Calculated properties

tetragonal MnFeCo6 in P4/mmm, pressure: 6 GPa; GGA-PBEsol; change in volume -3.829 %